Computed values

Within transition-state theory on ωB97M-V//r2SCAN+rVV10, H2O adsorbed on a full inhibitor layer of butylphosphonic acid (bound by BuPO3H2 + OH* → PC4H10O3* + H2O; 3.3 per nm²) on amorphous HfO$_{2}$ with 6.7 OH/nm² (in-plane cell area 1.19 nm², pressure of the gas 10 Pa) (remark: r2SCAN+rVV10 missed its lab check on layers' densities and losses; includes a rearrangement of the surface; one patch of a glass that a learned potential made) is found to have a log10 θ$_{mol}$,eq (fractional, non-reactive) at 250 °C of -5.2. Within transition-state theory on ωB97M-V//r2SCAN+rVV10, Si2Cl6 adsorbed on amorphous SiO$_{2}$ with 4.1 OH/nm² (in-plane cell area 1.45 nm², pressure of the gas 10 Pa) (remark: not checked against measurements; one patch of a glass that a learned potential made; the slab has a lower form) is found to have a log10 θ$_{mol}$,eq (fractional, non-reactive) at 250 °C of -5.9. MoCl5 adsorbed on a full inhibitor layer of aniline (bound by aniline → C6H6N* + ½ H2; 2.6 per nm²), less one molecule per cell, on bare Mo(110) (1.54 nm² cell, gas at 10 Pa) was studied in transition-state theory on optB88-vdW//r2SCAN+rVV10 (remark: not checked against measurements; with estimated vibrations), where its log10 θ$_{mol}$,eq (fractional, non-reactive) at 400 °C equals 0.0. Within transition-state theory on rev-vdW-DF2//r2SCAN+rVV10, BCl3 adsorbed on Ge(100)-(2×1), with one H on each dimer atom (1.28 nm² cell, gas at 10 Pa) (remark: not checked against measurements) is found to have a log10 θ$_{mol}$,eq (fractional, non-reactive) at 250 °C of -10.2. Bis(2,4-dimethylpentadienyl)ruthenium adsorbed on a full inhibitor layer of acetylacetone (enol) (bound by Hacac → C5H7O2* + ½ H2; 2.5 per nm²), less one molecule per cell, on bare Ru(0001) (1.57 nm² cell, gas at 10 Pa) was studied in transition-state theory on r2SCAN+rVV10 (remark: not checked against measurements; with estimated vibrations), where its log10 θ$_{mol}$,eq (fractional, non-reactive) at 250 °C equals -5.4. Within transition-state theory on HSE06-D3(BJ)//r2SCAN+rVV10, (cyclopentadienyl)trimethoxohafnium adsorbed on amorphous Ta$_{2}$O$_{5}$ with 4.7 OH/nm² (in-plane cell area 1.27 nm², pressure of the gas 10 Pa) (remark: not checked against measurements; includes a rearrangement of the surface; one patch of a glass that a learned potential made; the slab has a lower form) is found to have a log10 θ$_{mol}$,eq (fractional, non-reactive) at 250 °C of -0.1. Within transition-state theory on optB88-vdW//r2SCAN+rVV10, acetic acid adsorbed on a-Si$_{3}$N$_{4}$ with an areal density of 4.3 per nm² for NH$_{2}$ and 4.3 per nm² for NH (in-plane cell area 1.16 nm², pressure of the gas 10 Pa) (remark: not checked against measurements; one patch of a glass that a learned potential made; the slab has a lower form) is found to have a log10 θ$_{mol}$,eq (fractional, non-reactive) at 250 °C of -4.4. Within transition-state theory on optB88-vdW//r2SCAN+rVV10, tetrakis(ethylmethylamido)hafnium adsorbed on a full inhibitor layer of ethanol (bound by EtOH → C2H5O* + ½ H2; 6.7 per nm²) on bare W(110) (1.48 nm² cell, gas at 10 Pa) (remark: not checked against measurements; with estimated vibrations) is found to have a log10 θ$_{mol}$,eq (fractional, non-reactive) at 250 °C of -7.8. Bis(cyclopentadienyl)dihydridomolybdenum adsorbed on a full inhibitor layer of acetylacetone (enol) (bound by Hacac + OH* → C5H7O2* + H2O; 3.6 per nm²) on amorphous Al2O3 with 7.2 OH per nm² (1.11 nm² cell, gas at 10 Pa) was studied in transition-state theory on optB88-vdW//r2SCAN+rVV10 (remark: not checked against measurements; one patch of a glass that a learned potential made; the slab has a lower form; with estimated vibrations), where its log10 θ$_{mol}$,eq (fractional, non-reactive) at 250 °C equals -6.2. Within transition-state theory on optB88-vdW//r2SCAN+rVV10, butanal adsorbed on bare Pt(111) (1.07 nm² cell, gas at 10 Pa) (remark: not checked against measurements; its electronic state is in doubt) is found to have a log10 θ$_{mol}$,eq (fractional, non-reactive) at 250 °C of -7.7. (1-ethyl-1,4-cyclohexadiene)(ethylbenzene)ruthenium adsorbed on a full inhibitor layer of 3-hexyne (bound by hexyne → C6H9* + ½ H2; 2.8 per nm²), less one molecule per cell, on clean (100) surface of TiN (in-plane cell area 1.78 nm², pressure of the gas 10 Pa) was studied in transition-state theory on rev-vdW-DF2//r2SCAN+rVV10 (remark: not checked against measurements; with estimated vibrations), where its log10 θ$_{mol}$,eq (fractional, non-reactive) at 250 °C equals -7.8. MoCl5 adsorbed on bare rhodium(111) (in-plane cell area 0.99 nm², pressure of the gas 10 Pa) was studied in transition-state theory on r2SCAN+rVV10 (remark: r2SCAN+rVV10's magnetism here may be an artefact), where its log10 θ$_{mol}$,eq (fractional, non-reactive) at 250 °C equals 0.0. Tetrakis(dimethylamido)hafnium adsorbed on a full inhibitor layer of aniline (bound by aniline + OH* → C6H6N* + H2O; 3.6 per nm²) on wurtzite-type CoO(0001) surface with a bridging OH coverage of 5.7 nm⁻² (model of the native oxide of Co) (in-plane cell area 1.40 nm², pressure of the gas 10 Pa) was studied in transition-state theory on r2SCAN+rVV10 (remark: not checked against measurements; with estimated vibrations), where its log10 θ$_{mol}$,eq (fractional, non-reactive) at 250 °C equals -8.3. HfCl4 adsorbed on a full inhibitor layer of benzotriazole (bound by benzotriazole → C6H4N3* + ½ H2; 4.7 per nm²) on bare copper(111) (in-plane cell area 1.48 nm², pressure of the gas 10 Pa) was studied in transition-state theory on rev-vdW-DF2//r2SCAN+rVV10 (remark: not checked against measurements; with estimated vibrations), where its log10 θ$_{mol}$,eq (fractional, non-reactive) at 250 °C equals -10.7. Within transition-state theory on r2SCAN+rVV10, (dimethylamino)trimethylsilane adsorbed on Si$_{0.5}$Ge$_{0.5}$(100)-(2×1):H (1 H per dimer atom) (in-plane cell area 1.22 nm², pressure of the gas 10 Pa) (remark: not checked against measurements; one random arrangement of the alloy) is found to have a log10 θ$_{mol}$,eq (fractional, non-reactive) at 250 °C of -9.1. Bis(cyclopentadienyl)cobalt adsorbed on a full inhibitor layer of aniline (bound by aniline → C6H6N* + ½ H2; 2.0 per nm²) on bare cobalt(0001) (in-plane cell area 1.47 nm², pressure of the gas 10 Pa) was studied in transition-state theory on rev-vdW-DF2//r2SCAN+rVV10 (remark: not checked against measurements; its electronic state is in doubt; the inhibitors move aside, over an unknown barrier; with estimated vibrations), where its log10 θ$_{mol}$,eq (fractional, non-reactive) at 250 °C equals -4.4. Within transition-state theory on rev-vdW-DF2//r2SCAN+rVV10, RuO4 adsorbed on (0001)-oriented 4H-SiC whose topmost Si atoms each carry one OH (in-plane cell area 0.98 nm², pressure of the gas 10 Pa) (remark: not checked against measurements; an electron probably moves on adsorption; on the hexagonally stacked one of this polytype's two terraces) is found to have a log10 θ$_{mol}$,eq (fractional, non-reactive) at 250 °C of -9.3. Mo(CO)6 adsorbed on Si(100)-(2×1), with one Cl on each dimer atom (1.18 nm² cell, gas at 10 Pa) was studied in transition-state theory on r2SCAN+rVV10 (remark: not checked against measurements), where its log10 θ$_{mol}$,eq (fractional, non-reactive) at 250 °C equals -10.1.